## amorphous Ta2O5 bearing 4.7 OH groups per square nanometer, Ta atom (in C12H29N3Ta; bonded to 3 N, and to 2 O of the surface) of the adsorbed product of the step O-H* + Ta(NtBu)(NEt2)3 → O-Ta(NtBu)(NEt2)2* + HNEt2, adsorbate coverage of 0.79 per nm²
PBEsol ΔSCF on r2SCAN+rVV10 geometries results
remark: its lab check passed, but had no case like this; one small patch, and a learned potential made the glass; the surface is metastable, as it has a lower form; the product may have lower forms; less sure for a transition metal in a compound
tantalum 4f7/2 core-electron binding energy shift (ΔCEBE) from the same level in the substrate: -2.57 eV

## pristine (010) facet of Pnma NiSi (smallest lattice constant b), Ta atom (in C8H24N4Ta; bonded to 4 N, and to 2 Ni of the surface) of reacted Ta(NMe2)5 (split into C8H24N4Ta (on Ni and Si) and C2H6N (on Ni and Si)), adsorbate coverage of 0.44 per nm²
r2SCAN ΔSCF on r2SCAN+rVV10 geometries results
remark: not checked against measurements; the thin slab distorts; the surface is metastable, as it has a lower form; other products may be lower; less sure for a transition metal in a compound
core-level Ta 4f7/2 binding-energy shift (relative to Ta bonded to 5 N in gaseous Ta(NMe2)5, after adding the adsorbate-free surface's work function): -0.36 eV
initial-state part of the Ta 4f7/2 shift (relative to Ta bonded to 5 N in gaseous Ta(NMe2)5, after adding the adsorbate-free surface's work function): 2.31 eV
final-state (screening) part of the Ta 4f7/2 shift (relative to Ta bonded to 5 N in gaseous Ta(NMe2)5, after adding the adsorbate-free surface's work function): -2.67 eV

## (0001)-oriented hexagonal La2O3 with a hydroxylated surface carrying 10.0 OH sites per nm², Ta atom (in C8H20N2OTa; bonded to 2 N and O, and to 2 O of the surface) of the adsorbed product of the step O-Ta(NtBu)(NEt2)2* + H2O → O-Ta(NtBu)(NEt2)(OH)* + HNEt2 (earlier: Ta(NtBu)(NEt2)3 binds at O-H and loses NEt2 as HNEt2), adsorbate coverage of 0.83 per nm²
HSE06 ΔSCF on r2SCAN+rVV10 geometries results
remark: not checked against measurements; one of several forms of this termination; the surface is metastable, as it has a lower form; the product may have lower forms; a little less sure, as it converged slowly; less sure for a transition metal in a compound
core-level Ta 4f7/2 binding-energy shift (relative to Ta bonded to 4 N in gaseous Ta(NtBu)(NEt2)3): -0.74 eV

## clean (100) facet of the cubic polymorph of TaN (distorted structure), surface Ta atom (bonded to 5 N, and to Mo of the adsorbate; 0.5 Å below the adsorbate-free surface's top heavy atom) beside the adsorbed product of the step MoO2Cl2 → MoO2Cl* + Cl*, adsorbate coverage of 0.65 per nm²
r2SCAN ΔSCF on r2SCAN+rVV10 geometries results
remark: its lab check passed, but had no case like this; the thin slab distorts; the surface is metastable, as it has a lower form; the program warned about the relaxation's electronic state; the slab is probably too thin, so it may be 0.4 eV off; the product may have lower forms
tantalum 4f7/2 core-electron binding energy shift (ΔCEBE) from the same level in the substrate: -0.53 eV
Ta 4f7/2 CLS in the initial-state approximation, relative to the substrate peak: -0.73 eV
Ta 4f7/2 final-state shift vs. the substrate line: 0.20 eV

## α-cristobalite SiO2 (101) with silanol number αOH = 4.9 nm⁻² (single silanols), Ta atom (bonded to 5 Br, and to O of the surface) of intact adsorbed TaBr5, adsorbate coverage of 0.61 per nm²
r2SCAN ΔSCF on r2SCAN+rVV10 geometries results
remark: not checked against measurements; less sure for a transition metal in a compound
XPS chemical shift of Ta 4f7/2 vs. Ta bonded to 5 Br in TaBr5(g): -0.83 eV
initial-state Ta 4f7/2 chemical shift referenced to Ta bonded to 5 Br atoms in the free TaBr5 molecule: -0.15 eV
final-state contribution to the Ta 4f7/2 core-level shift relative to Ta bonded to 5 Br in gas-phase TaBr5: -0.68 eV